PET-MAD-S 1.6 (machine-learned potential) predicts that Hf₃Co₂Si₃ (space group No. 63) has an average volume per atom of 14.9 Å³/atom.
DFT-PBE predicts that CdCr₂Se₄ spinel has a me* of 0.14 m₀.